Simulation summary

Crystal & Symmetry & Case & Functional & Electron affinity [eV] \\
\hline
stannite copper cadmium germanium sulfide & - & (0 0 1) slab, terminated by half a plane of Cu over 2 S, from the bulk band edges & DFT-r2SCAN & 4.2 \\
LaY3O6 & C2 & (20-1) surface, ending in LaO2 over Y2O, from the bulk band edges & DFT-r2SCAN & 0.7 \\